Crystal, Space group, Case, Method, Remark, Yttrium-89 principal hyperfine coupling closest to zero [MHz], ⁸⁹Y HFC principal value (middle in magnitude) [MHz], Largest-magnitude principal value of the ⁸⁹Y hyperfine tensor [MHz]
cubic Y2O3, Ia-3, "Ca on Y's site next to F on O's site, charge +1, spin 1/2, on the Y site with 6 O at a mean 2.28 Å, about C1 symmetry, nucleus: Y with 6 O at 2.16 to 2.55 Å, 2.55 Å from the atom with the most spin", DFT-HSE06, the isotropic part lacks core polarization, 5.06, 11.1, 11.2